Relaxed structures from a DFT study of interstitial C near the interface of SiO2 on 4H-SiC(1-100)

They can include metastable forms and reference structures, such as a clean host or a free molecule. Learned potentials proposed many of the starting structures, and made any amorphous part.

A periodic cell (C81H4O69Si112), relaxed in r2SCAN:
266
Lattice="12.3112 0 0 0 10.0772 0 -0.1149 0.7693 25.09" pbc="T T T"
C 4.629 7.209 0.149
Si 4.465 5.295 0.152
Si 10.894 5.415 0.245
C 7.773 7.099 0.166
H 3.067 10.048 0.181
Si 1.51 5.313 0.299
C 1.532 7.193 0.259
C 10.786 7.134 0.547
C 6.042 4.597 0.963
Si 6.192 7.828 1.028
Si 0.027 2.652 1.137
Si 6.156 2.71 1.093
Si 3.065 2.795 1.12
C 0 4.559 1.086
Si 3.088 7.785 1.141
C 9.392 4.415 1.185
C 3.035 4.685 1.187
Si 9.254 7.724 1.222
Si -0.002 7.781 1.217
C 9.224 9.617 1.236
C 12.304 9.645 1.223
C 3.085 9.653 1.207
C 6.197 9.694 1.163
Si 9.348 2.555 1.294
Si 4.631 0.231 2.025
C 1.571 2.111 2.028
C 4.61 2.128 1.984
Si 10.79 0.138 2.13
Si 1.544 0.214 2.059
Si 7.703 0.196 2.103
C 10.862 2.014 2.133
C 7.701 2.108 2.058
Si 6.151 5.247 2.817
C 6.191 7.143 2.825
Si -0.006 5.229 2.921
Si 9.229 5.243 2.91
Si 3.073 5.269 2.946
C 3.095 7.155 2.925
C 0.043 7.12 2.985
C 9.22 7.118 2.994
Si 1.551 2.723 3.817
Si 4.618 2.732 3.786
Si 7.694 2.721 3.823
C 1.535 4.609 3.825
C 4.631 4.622 3.778
C 7.676 4.606 3.764
C 10.768 4.597 3.809
Si 7.691 7.749 3.826
Si 1.561 7.762 3.849
Si 4.644 7.77 3.777
C 1.546 9.653 3.837
C 4.635 9.66 3.805
Si 10.799 2.706 3.859
Si 10.787 7.726 3.853
C 7.698 9.639 3.858
C 10.779 9.611 3.884
Si 0.011 0.191 4.739
Si 3.09 0.202 4.706
Si 6.159 0.204 4.715
Si 9.24 0.187 4.742
C 0.021 2.09 4.731
C 3.09 2.1 4.692
C 6.153 2.098 4.686
C 9.24 2.089 4.719
Si 1.534 5.24 5.611
Si 4.626 5.242 5.568
Si 7.688 5.239 5.57
Si 10.772 5.231 5.597
C 1.552 7.133 5.628
C 4.635 7.139 5.569
C 7.689 7.129 5.601
C 10.78 7.118 5.627
Si 0.004 2.717 6.498
Si 3.08 2.719 6.47
Si 6.158 2.717 6.459
Si 9.24 2.715 6.495
C -0.01 4.605 6.502
C 3.086 4.609 6.484
C 6.153 4.604 6.457
C 9.231 4.604 6.475
Si 0.002 7.75 6.515
Si 9.236 7.75 6.497
Si 3.096 7.754 6.492
Si 6.162 7.757 6.483
C 0.003 9.638 6.511
C 3.084 9.644 6.485
C 6.162 9.645 6.486
C 9.241 9.64 6.511
C 4.623 2.091 7.33
C 1.536 2.09 7.365
C 7.694 2.091 7.36
C 10.781 2.098 7.402
Si 1.541 10.272 7.382
Si 4.623 10.272 7.361
Si 7.701 10.273 7.38
Si 10.779 10.274 7.402
Si 6.15 5.235 8.234
Si -0.023 5.235 8.288
Si 3.083 5.234 8.279
Si 9.232 5.237 8.264
C -0.011 7.127 8.3
C 3.093 7.128 8.28
C 6.169 7.127 8.253
C 9.234 7.129 8.275
Si 1.519 2.707 9.134
Si 4.622 2.715 9.086
Si 7.69 2.717 9.131
C 7.68 4.605 9.105
C 4.627 9.626 9.127
Si 10.777 2.722 9.193
C 1.518 4.598 9.152
C 4.635 4.604 9.169
C 10.75 4.613 9.215
Si 4.649 7.742 9.154
Si 1.54 7.752 9.164
Si 7.7 7.757 9.162
Si 10.754 7.756 9.192
C 1.53 9.639 9.16
C 7.705 9.643 9.154
C 10.777 9.645 9.179
C 3.083 2.058 9.922
C 6.136 2.08 9.971
C 9.221 2.09 10.034
Si 3.091 10.237 10.008
Si 6.155 10.273 10.007
C 0.012 2.104 10.111
Si -0.002 10.276 10.082
Si 9.24 10.283 10.057
Si 1.507 5.242 10.922
Si 7.666 5.243 10.857
C 1.539 7.133 10.944
C 4.688 7.122 10.942
C 7.702 7.142 10.95
Si 4.669 5.229 10.988
Si 10.736 5.265 11.026
C 10.729 7.157 11.002
Si 3.062 2.709 11.621
Si 6.089 2.685 11.727
Si 9.23 2.696 11.81
C 3.055 4.596 11.753
C 9.137 4.572 11.794
Si 3.131 7.705 11.784
Si -0.014 7.763 11.823
Si 6.196 7.809 11.848
C 3.101 9.578 11.784
C 6.16 9.684 11.777
C 9.24 9.702 11.848
Si 0.007 2.759 11.928
C 6.224 4.559 11.87
C -0.025 4.652 11.926
Si 9.195 7.824 11.89
C -0.007 9.629 11.872
C 1.633 2.054 12.647
C 4.537 2.098 12.608
C 7.624 2.126 12.647
C 10.759 2.093 12.723
Si 1.584 10.227 12.652
Si 4.609 10.284 12.661
Si 7.669 10.337 12.689
Si 10.783 10.297 12.794
O 8.704 4.959 13.166
O 3.297 6.935 13.242
O 12.234 7.092 13.324
Si 7.16 4.461 13.547
Si 3.002 5.343 13.461
O 6.407 7.501 13.48
O 8.995 7.574 13.526
Si 0.088 5.491 13.62
H 10.697 2.482 13.749
O 7.325 2.845 13.9
O 2.139 2.505 13.959
Si 3.78 2.777 14.144
H 4.63 9.822 14.065
O 1.573 5.251 14.201
O 1.713 9.662 14.153
O 7.63 9.73 14.206
O 4.009 4.408 14.34
Si 7.678 8.101 14.358
O 10.839 9.826 14.365
O 11.389 5.011 14.788
O 6.632 5.117 14.896
O 4.213 2.1 15.521
Si 1.764 9.011 15.615
O 2.806 7.771 15.748
O 0.257 8.514 15.95
Si 11.206 9.395 15.889
O 7.667 7.831 15.957
Si 11.288 4.643 16.363
Si 6.072 5.185 16.413
O 10.951 3.067 16.534
O 5.07 6.463 16.486
O 10.001 8.616 16.595
O 2.269 10.205 16.594
O 11.506 0.595 16.811
Si 3.961 7.556 16.875
Si 4.14 2.861 16.951
O 5.409 3.835 17.014
O 10.06 5.442 17.02
O 2.866 3.846 17.099
O 0.387 4.916 17.147
O 4.547 9.068 17.196
O 7.373 5.283 17.317
Si 8.561 8.326 17.261
Si 11.626 1.992 17.541
Si 3.454 10.202 17.702
O 0.848 2.422 17.822
Si 1.459 3.924 17.872
O 4.082 1.598 17.976
Si 8.783 5.519 18.011
O 7.935 9.636 18.025
O 3.193 7.098 18.233
O 8.709 7.122 18.363
O 10.923 1.982 18.995
O 8.908 4.34 19.136
O 2.788 9.625 19.067
O 1.732 4.362 19.401
Si 3.115 8.096 19.514
Si 7.995 10.179 19.58
O 7.862 1.762 19.743
O 9.436 9.643 20.079
O 4.564 8.15 20.164
Si 8.466 3.237 20.278
O 11.724 8.174 20.341
O 2.005 7.533 20.498
O 6.865 9.377 20.452
Si 11.164 2.118 20.6
O 6.535 6.642 20.784
Si 1.113 4.315 20.894
O 0.095 3.064 21.004
Si 5.931 8.143 20.968
Si 10.705 9.277 20.995
O 9.786 2.803 21.134
O 0.296 5.705 21.133
Si 0.55 7.306 21.127
O 11.445 10.714 21.21
O 7.488 4.142 21.256
Si 7.367 5.689 21.801
O 2.356 4.092 21.948
O 8.808 6.417 21.906
O 10.21 8.587 22.367
O 5.532 8.293 22.531
O 0.594 7.882 22.634
Si 9.48 7.345 23.066
O 2.961 8.941 23.092
O 6.683 5.777 23.292
Si 2.693 4.495 23.477
Si 4.5 8.916 23.595
O 4.006 5.454 23.733
O 10.446 6.149 23.72
Si 1.439 8.78 23.662
O 0.831 10.303 23.704
O 5.017 10.478 23.722
O 10.551 0.736 23.926
O 7.702 0.825 23.881
O 1.423 5.418 23.898
O 8.24 8.123 23.899
H 8.878 4.485 24.301
Si 6.221 1.107 24.545
Si 12.028 1.003 24.589
Si 9.132 1.068 24.639
O 2.865 3.265 24.565
O 6.046 2.729 24.706
O -0.081 2.633 24.759
Si 7.111 6.135 24.836
O 9.222 2.681 24.884
C 8.621 5.224 25.053

A periodic cell (C81H4O69Si112, charge +1, net moment 1 μB), relaxed in r2SCAN:
266
Lattice="12.3112 0 0 0 10.0772 0 -0.1149 0.7693 25.09" pbc="T T T"
Si 4.52 5.273 0.14
C 4.612 7.189 0.134
C 7.747 7.105 0.191
C 1.503 7.184 0.222
H 3.047 10.042 0.173
Si 1.5 5.299 0.277
Si 10.782 5.34 0.299
C 10.748 7.114 0.522
C 6.127 4.579 0.971
Si 6.149 7.797 1.043
Si 12.284 2.63 1.136
Si 6.126 2.689 1.114
Si 3.036 2.785 1.104
C 12.259 4.543 1.063
Si 3.073 7.77 1.123
C 3.038 4.678 1.166
Si 0.032 7.794 1.209
Si 9.167 7.753 1.243
C 3.055 9.639 1.196
C 9.182 9.616 1.244
C 12.271 9.64 1.213
C 6.161 9.66 1.159
Si 9.224 2.492 1.368
C 9.261 4.303 1.354
Si 4.6 0.215 2.025
C 1.532 2.107 2.013
C 4.57 2.116 1.983
Si 10.758 0.129 2.139
Si 1.522 0.21 2.054
Si 7.642 0.157 2.128
C 7.61 2.037 2.111
C 10.81 2.002 2.136
Si 6.15 5.221 2.834
C 6.172 7.119 2.833
Si 12.283 5.207 2.931
Si 3.064 5.253 2.933
C -0.002 7.104 2.948
C 3.071 7.141 2.908
Si 9.218 5.203 2.981
C 9.226 7.09 2.975
Si 1.526 2.708 3.814
Si 4.589 2.714 3.79
C 1.518 4.597 3.811
C 4.615 4.605 3.774
C 7.656 4.583 3.806
C 10.765 4.576 3.841
Si 1.539 7.75 3.835
Si 7.673 7.725 3.834
Si 4.621 7.754 3.78
C 1.52 9.639 3.826
C 4.609 9.644 3.802
Si 7.656 2.694 3.858
Si 10.774 2.684 3.876
Si 10.769 7.719 3.865
C 7.674 9.607 3.873
C 10.756 9.597 3.886
Si -0.008 0.177 4.745
Si 3.066 0.187 4.707
Si 6.13 0.183 4.728
C 0 2.074 4.732
C 3.061 2.085 4.689
C 6.117 2.077 4.704
C 9.215 2.07 4.729
Si 9.215 0.169 4.755
Si 1.517 5.226 5.61
Si 4.609 5.227 5.571
Si 7.67 5.219 5.602
Si 10.763 5.215 5.625
C 1.528 7.12 5.609
C 4.615 7.124 5.565
C 7.679 7.108 5.601
C 10.764 7.103 5.625
Si -0.013 2.703 6.506
Si 3.057 2.705 6.474
Si 6.132 2.701 6.475
Si 9.221 2.699 6.51
C -0.019 4.591 6.509
C 3.068 4.596 6.478
C 6.13 4.588 6.467
C 9.218 4.588 6.489
Si -0.013 7.739 6.518
Si 3.076 7.741 6.487
Si 6.144 7.742 6.485
Si 9.221 7.736 6.507
C -0.014 9.625 6.511
C 3.062 9.631 6.482
C 6.141 9.629 6.492
C 9.224 9.625 6.517
C 4.597 2.076 7.335
C 1.518 2.078 7.368
C 7.674 2.077 7.363
C 10.765 2.085 7.405
Si 1.524 10.26 7.389
Si 4.6 10.258 7.369
Si 7.681 10.26 7.388
Si 10.764 10.262 7.41
Si 6.132 5.223 8.244
Si -0.032 5.225 8.296
Si 3.068 5.223 8.281
Si 9.22 5.225 8.277
C -0.023 7.117 8.297
C 3.076 7.117 8.27
C 6.155 7.115 8.25
C 9.222 7.118 8.278
Si 1.504 2.697 9.141
Si 4.604 2.704 9.093
Si 7.674 2.707 9.137
C 7.666 4.594 9.106
C 4.608 9.615 9.131
Si 10.764 2.712 9.2
C 1.508 4.588 9.154
C 4.618 4.593 9.17
C 10.741 4.604 9.218
Si 1.528 7.743 9.164
Si 4.633 7.732 9.153
Si 7.686 7.747 9.165
Si 10.743 7.747 9.197
C 1.516 9.629 9.163
C 7.69 9.632 9.156
C 10.767 9.636 9.184
C 3.066 2.047 9.926
C 6.12 2.071 9.971
C 9.208 2.08 10.032
Si 3.074 10.228 10.021
Si 6.139 10.264 10.009
C -0.001 2.098 10.115
Si -0.012 10.271 10.091
Si 9.227 10.274 10.059
Si 1.499 5.236 10.926
Si 7.656 5.236 10.858
C 1.532 7.127 10.939
C 4.675 7.114 10.938
C 7.691 7.134 10.947
Si 4.658 5.222 10.992
Si 10.73 5.259 11.03
C 10.723 7.151 11.002
Si 3.05 2.702 11.625
Si 6.077 2.678 11.728
Si 9.22 2.689 11.809
C 3.046 4.59 11.754
C 9.131 4.565 11.787
Si 3.122 7.699 11.787
Si -0.018 7.765 11.82
Si 6.184 7.802 11.844
C 3.086 9.57 11.8
C 6.148 9.676 11.775
C 9.23 9.695 11.847
Si -0.002 2.757 11.937
C 6.215 4.552 11.868
C -0.031 4.651 11.928
Si 9.186 7.818 11.888
C -0.011 9.628 11.882
C 4.527 2.091 12.605
C 7.615 2.119 12.644
C 1.623 2.053 12.656
C 10.747 2.09 12.724
Si 1.576 10.227 12.682
Si 4.601 10.277 12.667
Si 7.659 10.332 12.686
Si 10.773 10.295 12.795
O 8.704 4.949 13.158
O 3.292 6.928 13.241
O -0.062 7.104 13.321
Si 7.161 4.453 13.54
Si 3 5.337 13.463
O 6.393 7.494 13.473
O 8.984 7.564 13.521
Si 0.091 5.504 13.616
H 10.68 2.478 13.75
O 7.317 2.839 13.897
O 2.134 2.517 13.96
Si 3.777 2.775 14.14
H 4.63 9.818 14.071
O 1.57 5.246 14.203
O 1.716 9.714 14.205
O 7.619 9.723 14.2
O 4.015 4.404 14.335
Si 7.665 8.093 14.347
O 10.832 9.828 14.364
O 11.377 5.062 14.78
O 6.656 5.126 14.886
O 4.216 2.089 15.509
O 2.804 7.771 15.738
Si 1.761 9.018 15.654
O 7.658 7.824 15.944
Si 11.2 9.42 15.892
O 0.245 8.528 15.969
Si 11.309 4.694 16.352
Si 6.099 5.187 16.4
O 10.976 3.114 16.489
O 5.079 6.449 16.46
O 9.973 8.68 16.605
O 2.274 10.152 16.705
O 11.517 0.633 16.794
Si 3.985 7.558 16.837
Si 4.18 2.864 16.932
O 5.459 3.823 16.989
O 10.098 5.496 17.038
O 2.919 3.869 17.078
O 0.422 4.952 17.118
O 4.603 9.061 17.135
Si 8.526 8.369 17.239
O 7.398 5.298 17.31
Si 11.663 2.044 17.488
Si 3.545 10.192 17.716
O 0.891 2.454 17.76
Si 1.502 3.955 17.827
O 4.142 1.605 17.96
Si 8.802 5.571 18
O 7.832 9.673 17.964
O 3.231 7.119 18.213
O 8.694 7.174 18.354
O 10.973 2.096 18.948
O 8.943 4.409 19.145
O 3.056 9.629 19.161
O 1.778 4.392 19.36
Si 3.27 8.062 19.529
Si 8.008 10.254 19.493
O 7.889 1.835 19.715
O 9.53 9.773 19.792
O 4.747 7.908 20.14
Si 8.538 3.282 20.266
O 11.727 8.2 20.302
Si 11.232 2.181 20.544
O 2.081 7.591 20.485
O 6.944 9.445 20.458
Si 10.71 9.377 20.805
Si 1.171 4.362 20.851
O 0.152 3.116 20.992
O 6.938 6.782 20.952
Si 6.075 8.162 20.991
O 11.511 0.68 21.11
O 9.853 2.826 21.113
O 0.353 5.757 21.085
Si 0.602 7.36 21.058
O 7.654 4.198 21.328
O 2.405 4.136 21.916
Si 7.617 5.704 21.946
O 9.928 8.845 22.117
O 9.117 6.321 22.287
O 5.556 8.323 22.521
O 0.592 7.944 22.563
Si 9.432 7.696 23.079
O 2.961 8.941 23.082
O 6.853 5.736 23.393
Si 2.72 4.498 23.456
Si 1.434 8.797 23.624
Si 4.502 8.912 23.582
O 4.054 5.424 23.727
O 0.801 10.31 23.701
O 4.979 10.482 23.725
O 7.658 0.849 23.873
O 1.44 5.426 23.872
O 8.19 8.315 23.954
O 10.502 10.793 23.952
O 10.768 7.433 24.109
H 9.133 4.506 24.331
Si 6.181 1.104 24.549
O 2.841 3.262 24.547
Si 11.994 1.006 24.581
Si 9.074 1.083 24.645
O 12.171 2.634 24.747
O 6.005 2.721 24.725
O 9.127 2.689 24.924
Si 7.339 6.059 24.925
C 9.068 5.383 24.972

A periodic cell (C81H4O69Si112, charge +2), relaxed in r2SCAN:
266
Lattice="12.3112 0 0 0 10.0772 0 -0.1149 0.7693 25.09" pbc="T T T"
Si 4.522 5.279 0.14
C 4.612 7.188 0.132
Si 10.902 5.433 0.223
C 7.771 7.093 0.173
C 1.507 7.205 0.217
H 3.046 10.051 0.168
Si 1.534 5.321 0.272
C 10.764 7.172 0.53
C 6.133 4.571 1
C 12.28 4.57 1.042
Si 6.141 7.789 1.043
Si 6.1 2.672 1.122
Si 12.277 2.65 1.112
Si 3.028 2.792 1.1
Si 3.074 7.782 1.124
C 3.052 4.686 1.168
Si 0.053 7.835 1.21
Si 9.166 7.767 1.246
C 3.048 9.65 1.191
C 6.151 9.649 1.152
C 9.167 9.626 1.236
C 12.267 9.677 1.205
Si 9.148 2.426 1.363
C 9.18 4.244 1.352
Si 4.589 0.214 2.027
C 1.515 2.126 2.003
C 4.551 2.115 1.986
Si 7.617 0.136 2.134
Si 10.746 0.144 2.128
Si 1.519 0.23 2.053
C 7.563 2.01 2.132
C 10.78 2.043 2.113
C 6.167 7.118 2.832
Si 6.135 5.224 2.858
Si 12.288 5.23 2.923
Si 3.062 5.263 2.937
C -0.006 7.123 2.938
C 3.067 7.149 2.905
Si 9.204 5.21 3.003
C 9.219 7.09 2.967
Si 1.515 2.719 3.81
Si 4.577 2.716 3.797
C 1.511 4.609 3.802
C 4.605 4.607 3.78
C 7.645 4.578 3.805
C 10.765 4.58 3.82
Si 7.662 7.724 3.841
Si 1.538 7.762 3.837
Si 4.612 7.759 3.785
C 4.602 9.648 3.801
C 1.512 9.651 3.82
Si 7.64 2.688 3.873
Si 10.76 2.69 3.873
Si 10.765 7.732 3.862
C 7.665 9.603 3.876
C 10.745 9.613 3.873
Si -0.014 0.186 4.744
Si 3.057 0.194 4.711
Si 6.119 0.183 4.736
C -0.012 2.083 4.72
C 3.047 2.092 4.686
C 6.102 2.077 4.71
C 9.205 2.074 4.725
Si 9.206 0.173 4.758
Si 1.51 5.234 5.61
Si 4.599 5.231 5.579
Si 7.663 5.223 5.613
Si 10.754 5.227 5.625
C 1.521 7.128 5.604
C 4.609 7.127 5.563
C 7.673 7.108 5.6
C 10.757 7.113 5.616
Si -0.024 2.708 6.505
Si 3.047 2.71 6.477
Si 6.122 2.703 6.484
Si 9.214 2.703 6.515
C -0.028 4.597 6.498
C 3.058 4.6 6.476
C 6.122 4.59 6.466
C 9.213 4.592 6.483
Si -0.019 7.746 6.519
Si 3.069 7.747 6.491
Si 6.136 7.745 6.491
Si 9.214 7.742 6.51
C -0.022 9.632 6.505
C 3.054 9.636 6.48
C 6.133 9.631 6.493
C 9.217 9.629 6.514
C 4.586 2.079 7.335
C 1.507 2.082 7.363
C 7.666 2.08 7.362
C 10.757 2.089 7.402
Si 1.516 10.265 7.391
Si 4.591 10.262 7.374
Si 7.674 10.263 7.392
Si 10.757 10.267 7.414
Si 6.126 5.227 8.249
C 6.149 7.117 8.249
Si 3.06 5.227 8.284
Si 9.214 5.229 8.281
Si 12.271 5.23 8.297
C -0.03 7.121 8.292
C 3.069 7.121 8.268
C 9.217 7.121 8.274
Si 1.495 2.7 9.143
Si 4.595 2.707 9.097
Si 7.667 2.709 9.142
C 1.499 4.59 9.15
C 7.66 4.596 9.103
C 4.6 9.618 9.131
Si 10.758 2.715 9.204
C 4.61 4.596 9.167
C 10.735 4.607 9.214
Si 1.522 7.747 9.165
Si 4.627 7.734 9.156
Si 7.68 7.75 9.167
Si 10.737 7.751 9.199
C 1.508 9.632 9.161
C 7.684 9.634 9.155
C 10.761 9.639 9.182
C 3.057 2.05 9.924
C 6.113 2.073 9.969
C 9.201 2.082 10.031
Si 3.066 10.23 10.024
Si 6.132 10.266 10.012
C -0.009 2.1 10.115
Si -0.018 10.273 10.096
Si 9.221 10.276 10.063
Si 1.492 5.239 10.927
Si 7.651 5.238 10.86
C 1.525 7.129 10.937
C 4.669 7.116 10.936
C 7.686 7.135 10.945
Si 4.652 5.223 10.995
Si 10.725 5.261 11.032
C 10.718 7.153 11
Si 3.042 2.703 11.627
Si 6.071 2.679 11.73
Si 9.215 2.689 11.811
C 3.04 4.591 11.752
C 9.127 4.565 11.784
Si 3.115 7.701 11.788
Si -0.024 7.767 11.82
Si 6.179 7.803 11.845
C 3.08 9.571 11.8
C 6.142 9.677 11.775
C 9.225 9.696 11.847
Si -0.008 2.758 11.941
C 6.21 4.553 11.866
C -0.036 4.652 11.927
Si 9.181 7.82 11.889
C -0.015 9.63 11.884
C 4.52 2.091 12.603
C 7.609 2.119 12.643
C 1.617 2.053 12.658
C 10.741 2.091 12.725
Si 1.571 10.227 12.691
Si 4.595 10.278 12.668
Si 7.653 10.33 12.689
Si 10.767 10.295 12.8
O 8.7 4.95 13.154
O 3.288 6.929 13.239
O 12.244 7.105 13.319
Si 7.158 4.453 13.54
Si 2.995 5.337 13.465
O 6.389 7.49 13.47
O 8.98 7.562 13.518
Si 0.086 5.506 13.617
H 10.672 2.48 13.751
O 7.311 2.839 13.895
O 2.128 2.521 13.96
Si 3.772 2.775 14.141
H 4.626 9.817 14.071
O 1.566 5.247 14.202
O 1.719 9.712 14.213
O 7.614 9.717 14.201
O 4.013 4.404 14.333
Si 7.661 8.088 14.347
O 10.828 9.824 14.367
O 11.372 5.063 14.778
O 6.659 5.127 14.885
O 4.212 2.08 15.505
O 2.803 7.758 15.743
Si 1.762 9.007 15.661
O 7.658 7.811 15.942
Si 11.2 9.41 15.893
O 0.244 8.517 15.965
Si 11.316 4.685 16.348
Si 6.103 5.175 16.4
O 10.988 3.103 16.477
O 5.083 6.436 16.463
O 9.973 8.671 16.609
O 2.273 10.13 16.725
O 11.522 0.62 16.8
Si 3.99 7.546 16.836
Si 4.186 2.852 16.929
O 5.468 3.807 16.983
O 10.105 5.48 17.045
O 2.931 3.864 17.075
O 0.43 4.946 17.112
O 4.611 9.049 17.13
Si 8.525 8.351 17.237
O 7.403 5.282 17.31
Si 11.676 2.037 17.478
Si 3.558 10.178 17.72
O 0.903 2.447 17.755
Si 1.512 3.95 17.816
O 4.149 1.594 17.958
Si 8.805 5.556 17.999
O 7.824 9.651 17.968
O 3.248 7.108 18.221
O 8.693 7.158 18.357
O 10.988 2.102 18.941
O 8.942 4.396 19.152
O 3.098 9.616 19.178
O 1.785 4.39 19.352
Si 3.301 8.047 19.535
Si 8.021 10.231 19.49
O 7.902 1.81 19.723
O 9.554 9.762 19.766
O 4.778 7.87 20.156
Si 8.561 3.253 20.26
O 11.75 8.189 20.29
Si 11.257 2.175 20.532
O 2.112 7.584 20.503
O 6.982 9.408 20.479
Si 1.186 4.359 20.841
Si 10.738 9.375 20.772
O 0.172 3.111 20.999
O 6.963 6.753 21.028
Si 6.098 8.139 21.009
O 11.539 0.671 21.094
O 9.876 2.806 21.113
O 0.37 5.754 21.093
Si 0.625 7.355 21.05
O 7.69 4.162 21.349
O 2.424 4.14 21.912
Si 7.676 5.657 21.964
O 9.94 8.854 22.091
O 9.169 6.295 22.314
O 5.571 8.309 22.542
O 0.592 7.948 22.558
Si 9.442 7.71 23.041
O 2.962 8.943 23.075
Si 2.741 4.503 23.445
O 6.979 5.632 23.461
Si 1.434 8.81 23.609
Si 4.5 8.912 23.575
O 4.09 5.413 23.731
O 0.794 10.321 23.694
O 4.962 10.484 23.721
O 7.638 0.823 23.858
O 1.475 5.453 23.867
O 8.2 8.295 23.938
O 10.489 10.805 23.946
O 10.785 7.46 24.088
H 9.209 4.521 24.374
Si 6.166 1.098 24.541
O 2.838 3.271 24.545
Si 11.988 1.025 24.564
Si 9.051 1.074 24.623
O 5.999 2.715 24.731
O 12.15 2.657 24.726
O 9.06 2.684 24.907
Si 7.331 6.049 24.984
C 9.209 5.357 25.074
